DFT results

Co₃RuNi₄Si₄ (P1̄), -1% biaxial strain in the (100) plane | r²SCAN | cell volume per atom 10.8 Å³ per atom
MoSiC₂ (P4̄m2) | SevenNet-0 (machine-learned potential) (remark: without LO-TO splitting) | highest Γ-point phonon frequency 685 1/cm
ordered In₀.₂₅Ga₀.₂₅Al₀.₅Sb (R3m) | SevenNet-l3i5 (machine-learned potential) | lowest Γ-point phonon frequency excluding acoustic modes (imaginary reported as negative) 28.88 1/cm
Ni₅Co₂SiGe₃ (P3m1), +5.4% shear strain between [1-100] and [11-20] | PBEsol+DMFT | maximum long-time d-shell magnetic moment in the paramagnetic phase 0.251 μB | maximum short-time (τ = 0) d-shell moment 1.424 μB | mass enhancement factor 1.404
ordered Ba₀.₇₅Sr₀.₂₅PdTe (C2), -0.75% biaxial strain in the (010) plane | r²SCAN | lattice parameter a 6.484 Å | unit cell dimension b 16.41 Å | c-axis length 6.485 Å | mass density 6.909 g cm⁻³ | mean NN distance 2.951 Å | smallest first-neighbour distance of tellurium 2.680 Å
Ca₃ScAu₄ (P4/mmm) | PET-MAD-S 1.6 (machine-learned potential) | C44 26.20 GPa | Poisson's ratio νH in the Hill approximation 0.310 | vL (polycrystal) 3.264 km s⁻¹ | polycrystalline transverse sound velocity 1.712 km s⁻¹ | elastic-constant Debye temperature TD 202.0 K
BaBi2 (C2/m) | PBEsol | cell volume per atom 38.0 Å³ per atom
ordered Mg₀.₄Cd₀.₆Se (I4̄m2) | r²SCAN | cell volume per atom 27.8 Å³ per atom
Cu₂CdGeTe₄ (I4̄), -1.5% biaxial strain in the (001) plane | r²SCAN | lattice strain perpendicular to the (001) planes 1.757 %
Nb₅B₆ (Cmmm) | WC | electronic density of states near the Fermi level (within about 0.4 eV) 0.288 states/eV per atom
Ta₃TiW₂C₃ (P3m1) | r²SCAN (remark: doubtful: the cell is unstable against strain in DFT) | G_Hill 116.8 GPa | Young's modulus (Voigt–Reuss–Hill average) 306.3 GPa | C11 506.5 GPa | C12 148.2 GPa | C13 153.4 GPa | C33 512.6 GPa
C₁₀H₁₀Ru (Pnma), +4.5% shear strain between [100] and [001] | LAK (remark: doubtful) | harmonic mean of the directional hole effective masses 5.745 mₑ
TiMnO₃ (R3c), -2.4% biaxial strain in the (0001) plane | MACE-MPA-0 (machine-learned potential) | E(ε) − E(0) 13.69 meV/atom | avg. in-plane stress (+ = tension) -8.004 GPa
Ba2Al2O5 (Immm) | evGW0@r2SCAN | calculated direct band gap 4.806 eV
BaPbNCl (Pmm2), at 1.5 GPa | MACE-MPA-0 (machine-learned potential) | cell volume per atom 27.8 Å³ per atom
CaCu2HfS4 (I222), at 3 GPa | PBEsol | reflectance (589 nm) 31.02 % | refractive index at 589 nm 3.030 | extinction coefficient κ (λ = 589 nm) 1.153 | refractive index at 193 nm 1.669 | extinction coefficient κ (λ = 193 nm) 1.957
KIn₃P₂Te₂ (P4̄m2) | HSE06 | calculated direct band gap 1.278 eV
Ga₇N₃As₄ (R3m), at 8 GPa | r2SCAN+D3(BJ) | electronic density of states near the Fermi level (within about 0.4 eV) 0.053 states/eV per atom
La₂Y₃ScS₉ (P3m1) | MS1 (remark: doubtful: it includes the strain energy of another functional's geometry) | heat of formation -2.12 eV per atom
Ba₃TiO₅ (P4̄3m) | MACE-MPA-0 (machine-learned potential) | bulk modulus 67 GPa
ordered Cd₀.₄Mg₀.₆Se (I4̄m2) | LDA | calculated VBM–CBM gap 1.23 eV
HfAuMn (I4mm), on the lattice of HfPdMn | PBEsol | bulk modulus 180 GPa
RuNi₂Ga (P4/mmm) | HSE06 (remark: doubtful: it includes the strain energy of another functional's geometry) | heat of formation -0.22 eV per atom
Y4N2STeSe (P-1), P-1 order with 80% unlike pairs | SevenNet-l3i5+D3(BJ) (machine-learned potential) | bulk modulus 59 GPa
Co3GeSi (Cmcm), no spin | PBEsol | cell volume per atom 11.6 Å³ per atom
HfAg₃ (P4/nmm) | PBEsol | cell volume per atom 17.9 Å³ per atom
L12 Ni₃Al, +1.6% uniaxial strain along [111] | HSE06 | net magnetization 0.30 μB per atom; vs experimental value: unstrained Ni3Al (L12, Pm-3m): saturation moment per atom = 0.0575 μB
Pu3Al (P4mm), +3.6% biaxial strain in the (001) plane | HSE06 | net magnetization 0.00 μB per atom
CSe2 (Cmce), at 1 GPa | PET-OMat-S+D3(BJ) (machine-learned potential) | H − H(R3̄c) -8.940 meV/atom
Co₆PdPt₃Ni₄ (P1) | PBEsol | electronic density of states near the Fermi level (within about 0.4 eV) 1.143 states/eV per atom | spin polarisation near the Fermi level -54.85 % | maximum site-projected spin moment 1.826 μB
CsKSe (P4/nmm) | rMS-RPBEl | cell volume per atom 44.2 Å³ per atom
Co₃Ni (I4/mmm), at 2 GPa | rMS-RPBEl | calculated VBM–CBM gap 0.00 eV